We ran ωB97M-V/C-PCM//B3LYP-D4 on the reaction CH3C(O)OOH + GeF(GeH3)3 → CH3COOH + GeF(GeH3)2(OGeH3) in aqueous solution (non-ionized species at 1 mol·L⁻¹ in pure water, solvent not modeled explicitly) (remark: checked against only a few measurements) and found that its reaction free energy at 25 °C is -363.0 kJ/mol. When the reaction H2O + Hf(OH)3(NH2) → NH3 + Hf(OH)4 in aqueous solution (non-ionized species at 1 mol·L⁻¹ in pure water, solvent not modeled explicitly) is calculated with ωB97M-V/C-PCM//B3LYP-D4 (remark: checked against only a few measurements), the reaction free energy at 25 °C is -97.4 kJ/mol.